Simulation summary

| Crystal | System | Theory | Remark | Result |
|---|---|---|---|---|
| gas-phase reaction BH2(OMe) → BH(OMe) + H | - | a collision-limit estimate on r2SCAN-D4//PBE0-D3(BJ) | not checked against measurements | maximum possible log10 k∞ at 200 °C, k∞ in s⁻¹ -29.0; maximum possible log10 k∞ at 300 °C, k∞ in s⁻¹ -21.0; maximum possible log10 k∞ at 400 °C, k∞ in s⁻¹ -15.3 |
| gas-phase reaction Pt(CO)3(py) → Pt(CO)2(py) + CO | py: pyridine | a collision-limit estimate on ωB97M-V//PBE0-D3(BJ) | not checked against measurements | maximum possible log10 k∞ at 200 °C, k∞ in s⁻¹ 11.4; maximum possible log10 k∞ at 300 °C, k∞ in s⁻¹ 12.5 |
| gas-phase reaction V(vinyl)Cl3 → VCl3 + vinyl | - | a collision-limit estimate on CCSD(T)//PBE0-D3(BJ) | not checked against measurements; the program warned about an electronic state | maximum possible log10 k∞ at 200 °C, k∞ in s⁻¹ -6.9; maximum possible log10 k∞ at 300 °C, k∞ in s⁻¹ -2.5; maximum possible log10 k∞ at 400 °C, k∞ in s⁻¹ 0.6 |
| gas-phase reaction P(SH)3 → P(SH)2 + SH | - | a collision-limit estimate on CCSD(T)//PBE0-D3(BJ) | not checked against measurements | maximum possible log10 k∞ at 200 °C, k∞ in s⁻¹ -9.2; maximum possible log10 k∞ at 300 °C, k∞ in s⁻¹ -4.5; maximum possible log10 k∞ at 400 °C, k∞ in s⁻¹ -1.1 |
| gas-phase reaction Sb(iBu)Cl2 → SbCl2 + iBu | - | a collision-limit estimate on PBE0-D3(BJ) | not checked against measurements | maximum possible log10 k∞ at 200 °C, k∞ in s⁻¹ -6.0; maximum possible log10 k∞ at 300 °C, k∞ in s⁻¹ -1.4; maximum possible log10 k∞ at 400 °C, k∞ in s⁻¹ 1.7 |
| gas-phase reaction ZnCl(Me-amd) → ZnCl + Me-amd | Me-amd: N,N'-dimethylacetamidinato | a collision-limit estimate on PBE0-D3(BJ) | not checked against measurements | maximum possible log10 k∞ at 200 °C, k∞ in s⁻¹ -19.5; maximum possible log10 k∞ at 300 °C, k∞ in s⁻¹ -12.8; maximum possible log10 k∞ at 400 °C, k∞ in s⁻¹ -8.2 |
| the gas-phase reaction Ge(NH2)4 → Ge(NH2)3 + NH2 | - | a collision-limit estimate on r2SCAN-D4//PBE0-D3(BJ) | not checked against measurements | maximum possible log10 k∞ at 200 °C, k∞ in s⁻¹ -18.0; maximum possible log10 k∞ at 300 °C, k∞ in s⁻¹ -11.5; maximum possible log10 k∞ at 400 °C, k∞ in s⁻¹ -7.0 |
| the gas-phase reaction WOF4(AsH3) → WOF4 + AsH3 | - | a collision-limit estimate on ωB97M-V//PBE0-D3(BJ) | not checked against measurements | maximum possible log10 k∞ at 200 °C, k∞ in s⁻¹ 12.3; maximum possible log10 k∞ at 300 °C, k∞ in s⁻¹ 13.0 |
| the gas-phase reaction Mo(cod)(CO)4 → Mo(CO)4 + cod | cod: 1,5-cyclooctadiene | a collision-limit estimate on PBE0-D3(BJ) | not checked against measurements | maximum possible log10 k∞ at 200 °C, k∞ in s⁻¹ -4.1; maximum possible log10 k∞ at 300 °C, k∞ in s⁻¹ 0.2; maximum possible log10 k∞ at 400 °C, k∞ in s⁻¹ 3.2 |
| the gas-phase reaction CH2F2 → CHF2 + H | - | a collision-limit estimate on PBE0-D3(BJ) | not checked against measurements | maximum possible log10 k∞ at 200 °C, k∞ in s⁻¹ -27.6; maximum possible log10 k∞ at 300 °C, k∞ in s⁻¹ -19.7; maximum possible log10 k∞ at 400 °C, k∞ in s⁻¹ -14.2 |
| gas-phase reaction IrCp(CO)(OH2) → IrCp(CO) + H2O | - | a collision-limit estimate on ωB97M-V//PBE0-D3(BJ) | not checked against measurements; a ground state's spin is unsure | maximum possible log10 k∞ at 200 °C, k∞ in s⁻¹ 9.2; maximum possible log10 k∞ at 300 °C, k∞ in s⁻¹ 10.6; maximum possible log10 k∞ at 400 °C, k∞ in s⁻¹ 11.7 |
| gas-phase reaction InH2(NHtBu) → InH2 + NHtBu | - | a collision-limit estimate on ωB97M-V//PBE0-D3(BJ) | not checked against measurements | maximum possible log10 k∞ at 200 °C, k∞ in s⁻¹ -14.1; maximum possible log10 k∞ at 300 °C, k∞ in s⁻¹ -8.4; maximum possible log10 k∞ at 400 °C, k∞ in s⁻¹ -4.4 |